First-principles data

1. 2H-MoS2 in P63/mmc, Cl on S's site next to N on S's site, 2H polytype, at the measured lattice, charge -1, Cs symmetry, atom: the defect's N, with 3 Mo as neighbours: r²SCAN largest eigenvalue of the on-site force-constant matrix (all other atoms held fixed) 17.5 eV/Å², intermediate principal value of the onsite force-constant tensor Φ_ii (all other atoms clamped) 16.2 eV/Å², on-site IFC (softest axis, other atoms fixed) 13.8 eV/Å²
2. AlN (wurtzite), Ca content 16.7% and Si content 16.7% of cation sites, (0001) film at +1% biaxial strain, one quasi-random Al32Ca8Si8N48 cell, uniform polarization reversal through the layered hexagonal structure: GGA-PBEsol (remark: not checked against measurements) switching barrier E_b 377.4 meV per formula unit, ΔE between final and initial polarization states, E_final − E_initial, with dopants kept on their original sites -6.7 meV per formula unit, spontaneous polarization P_s (half the switched charge along c) 122.1 μC/cm²
3. ordered Hf0.5Zr0.5O2 in No. 7, gallium–vacancy defect pair (Ga_Hf–V_O), on the O site with 2 Hf + 1 Zr neighbours at a mean 2.11 Å, net spin 0 μB at charge +1 and 1 μB at charge 0, in a metastable form at charge +1: DD-r2SCAN (remark: one charge is never the lowest (negative U); the host also self-traps holes; such values missed their lab check) emission FWHM at 0 K for hole capture in charge state 0 0.56 eV
4. reactant complex of the gas-phase protolysis TiCpCl3 + N2H4 → Ti(NH2NH)CpCl2 + HCl, singlet: ωB97X-D3(BJ) S − S(separated reactants) at 298 K and 1 bar -204.4 J/(mol K), overall charge on the first reactant's atoms by Hirshfeld (stockholder) partitioning -0.40 e
5. a-In2O3, O atom (bonded to 4 In; 3.69 Å from the defect) at interstitial H (charge +1; as a hydroxyl; nearest metals In at 2.6 Å, In at 2.7 Å, In at 2.8 Å, In at 2.9 Å and In at 2.9 Å): HSE06 on r2SCAN geometries (remark: such values missed their lab check; a learned potential made the glass) nuclear quadrupole coupling constant C_Q of ¹⁷O -2.21 MHz
6. vapor-phase oxidative addition (OA) step RhCl3 + H2O → RhH(OH)Cl3: transition-state theory with Eckart tunneling on r2SCAN-D4//ωB97X-D3(BJ) (remark: the same calculation in ωB97M-V missed its lab check on rates; a ground state's spin is unsure; needs a change of spin, so may be far slower; may be far slower at low pressure; a path in another spin may be far faster) log₁₀ k_∞ at 100 °C (triplet PES, k_∞ in cm³ molec⁻¹ s⁻¹) -20.4, log₁₀ k_∞ at 200 °C (triplet PES, k_∞ in cm³ molec⁻¹ s⁻¹) -18.8, log₁₀ k_∞ at 300 °C (triplet PES, k_∞ in cm³ molec⁻¹ s⁻¹) -17.7, log₁₀ k_∞ at 400 °C (triplet PES, k_∞ in cm³ molec⁻¹ s⁻¹) -16.8
7. amorphous Ga-Zn oxide (Ga:Zn = 2:1), Ga atom (bonded to 5 O at 1.83 to 2.19 Å), defect-free, quenched sample 4: r²SCAN (remark: such values missed their lab check; a learned potential made the glass) nuclear quadrupole coupling constant C_Q of ⁷¹Ga -24.5 MHz, η_Q 0.36
8. a shorted capacitor of wurtzite AlN (0001) between Al(111) electrodes, 12 cation planes thick, fcc Al strained to fit the film, abrupt single-domain model, planes counted from the interface that the polarization points away from: r2SCAN+rVV10 (remark: not checked against measurements; an electrode reconstructed) LDOS at E_F (cation plane 7) 5.2e-07 per eV per cation, LDOS at E_F (cation plane 8) 2.9e-06 per eV per cation, LDOS at E_F (cation plane 9) 3.9e-05 per eV per cation, LDOS at E_F (cation plane 10) 0.00034 per eV per cation, LDOS at E_F (cation plane 11) 0.0042 per eV per cation, LDOS at E_F (cation plane 12) 0.032 per eV per cation
9. α-quartz GeO2 in P3121, N on O's site next to Y on Ge's site, in its lowest form at each charge: DD-r2SCAN (remark: the pair may not be bound; not checked against measurements) trap level E_t − E_v (2−/1−) 4.90 eV, shift per unit pressure of the (-1/-2) defect level measured from the valence band edge, E_T − E_V -91 meV/GPa, pressure coefficient of E_C − ε(-1/-2) 138 meV/GPa
10. adsorbate-free Al(111) surface, ordered monolayer of the alkyne C6H10 (R-C≡CH → RCC* + ½ H2, R = butyl), 4.15 molecules per nm², 2 per cell: rev-vdW-DF2 (remark: this kind of calculation missed its lab check; such tilts were far too large) average cant angle of the tails, measured from the surface normal 67.5 degrees
11. NbAl3 in No. 139, copper at the aluminum position (Cu_Al), the lowest of the inequivalent sites, rich limits set by the pure elements or spontaneous vacancies, ignoring other compounds: optB86b-vdW on r2SCAN geometries (remark: not checked against measurements) Cu impurity formation energy in the Nb-rich limit, referenced to bulk Cu 0.00 eV, Cu impurity formation energy in the Al-rich limit, referenced to bulk Cu 0.56 eV
12. non-crystalline In–Ga–Zn oxide with [In]:[Ga]:[Zn] = 3:2:1, O atom (neighbours Ga at 2.01 Å (which has 5 O), In at 2.12 Å (5 O), In at 2.12 Å (5 O), Zn at 2.15 Å (5 O)), defect-free, quenched sample 1, 1 eV broadening, energy scale calibrated to ZnO's measured peak: r2SCAN with a full core hole (remark: such values missed their lab check; a learned potential made the glass) O K-edge absorption threshold (taken at a cross-section of 0.25 Mb) 531.88 eV, absorption-weighted mean photon energy ⟨E⟩ at the O K edge from 528 to 548 eV 538.52 eV, O K-edge NEXAFS peak position (1st of 3) 533.8 eV, energy of the 2nd of 3 peaks in the O K-edge XANES 537.7 eV, O K-edge XANES peak position (peak 3 of 3) 539.8 eV
13. hydroxylated monoclinic ZrO2 (-111) facet with 4.5 μ-OH groups per nm², C atom (bonded to 2 H, C and Ga; C-C 1.52 Å, C-Ga 2.03 Å) of intact adsorbed GaEt3, coverage 0.75 per nm²: HSE06 ΔSCF on r2SCAN+rVV10 geometries (remark: not checked against measurements; a bond of the surface opens) ΔBE(C 1s) relative to C bonded to 2 H, C and Ga in gaseous GaEt3 -1.13 eV
14. GeH3I + HI → GeH2I2 + H2 (gas-phase protonolysis): ωB97X-D3(BJ) ΔS_r(T = 298 K, P = 1 bar) -22.3 J/(mol K), zero-point energy correction to the reaction enthalpy -5.1 kJ mol⁻¹
15. β-ZrF4(100), ligand transfer F* + HBr → Br* + HF, which hands Br to a top Zr atom (originally bonded to 6 F), 1.54 nm² cell: rev-vdW-DF2//r2SCAN+rVV10 (remark: r2SCAN+rVV10 missed its lab check on barriers; a barrierless path may exist) activation energy from the adsorbed state 0.53 eV, energy of the TS referenced to the separated reactants 0.07 eV, reverse activation barrier relative to the adsorbed products 0.16 eV
16. HF-assisted oxidation of Si(OSiH3)(SiH3)2-H at its Si-H bond by H2O2 in aqueous solution (Si native oxide cluster model), 3 further explicit waters, etchant at 1 mol/L, its parts already together, multistep oxidation: r2SCAN-D4/SMD//B3LYP-D4 (remark: this method missed its lab check) complexation free energy at 25 °C (reactant complex minus separated reactants) 28.8 kJ mol⁻¹, first transition-state Gibbs energy referenced to infinitely separated reactants (silicon–oxygen bond formation and 3 hydrogen transfers, 25 °C) 64.2 kJ mol⁻¹, Gibbs free energy of the intermediate (adduct) relative to the separated reactants at 25 °C 69.1 kJ mol⁻¹, Gibbs free energy of TS2 (H–O formation, Si–H and O–O cleavage, H transfer) relative to the separated reactants at 25 °C 56.9 kJ mol⁻¹, relative Gibbs energy of the post-reaction complex (25 °C, separated reactants as zero) -419.5 kJ mol⁻¹